Computed values

With HISS, we obtain for GaInAsP (P4̄m2) (uniaxial strain ε = +1.5% along [001]) a V/N of 23.9 Å3/atom.

Calculations on SeICl (P1) with r²SCAN+D3(BJ) yield a V/N of 36.6 Å3/atom.